DFT results

B3LYP-D4/C-PCM with no outer waters gives the aqueous species Ni(NH3)5(H2O)²⁺ (octahedral, triplet) a shortest bond length from Ni to ammonia of 2.125 Å, a longest bond length from Ni to ammonia of 2.139 Å and a bond length from Ni to water of 2.239 Å.